Simulation summary

Hf4C3N (No. 166), (0001) plane strained biaxially by +1% | GGA-PBE | V/N: 12.5 Å³ per atom
HfTiC2 (Cm) | GGA-PBEsol | electronic DOS in a window of about ±0.4 eV centered on the Fermi energy: 0.154 states/eV per atom